According to GGA-PBE, a sheet of Bi2Se3 (dibismuth triselenide) (remark: without LO-TO splitting) has an ω_max(Γ) of 175 cm⁻¹.

According to GGA-PBE, LaAgTa2O7 (I-4m2) has an electron band mass of 0.52 m_0.

According to GGA-PBE, HfNbN2 (P-6m2) (under uniaxial strain of +2% in the [11-20] direction) has a V/N of 11.3 Å^3/atom.

According to r2SCAN+rVV10+SOC, CaCdPF (P4/nmm) has a calculated VBM–CBM gap of 1.65 eV.

At the GGA-PBE level, a sheet of TiSnSSe3 (uniaxial Δa/a0 = -1%, with a the shortest lattice vector) (remark: without LO-TO splitting) shows an ω_max(Γ) of 338 cm⁻¹.

According to GGA-PBE, ZrVP (Pnma) has a magnetization M of 0.00 μB/atom.

According to rev-vdW-DF2, WSeTe (P-6m2) ((0001) biaxial strain, ε = +1.5%) has a V/N of 24.2 Å^3/atom.

At the PET-OMAD-S (machine-learned potential) level, Ge3Si7 (R3m) shows a lowest optical phonon frequency at Γ (imaginary shown as negative) of 50.95 cm⁻¹.

According to r²SCAN, Sr2TiRuO6 (P4/mmm) (at 6 GPa) has a calculated VBM–CBM gap of 0.00 eV.

According to r²SCAN, WB4 (tungsten tetraboride) (Immm) has a density of states N(E) averaged over approximately EF ± 0.4 eV of 0.088 states/eV per atom.

According to SevenNet-0 (machine-learned potential), SnPb2SeTe2 (Imm2) has a shear modulus (VRH average) of 17.07 GPa, an aggregate Young's modulus Y (VRH) of 43.87 GPa, a VRH Poisson's ratio of 0.285, a longitudinal wave velocity of the polycrystalline aggregate of 2.807 km s⁻¹, a transverse sound velocity vt of the polycrystalline aggregate of 1.539 km s⁻¹ and a ΘD (elastic) of 158.8 K.

At the GGA-PBEsol level, GeSiO4 (P2) (ε = -1.5% along [001], all other strain components zero) (remark: without LO-TO splitting) shows an ω_max(Γ) of 1085 cm⁻¹.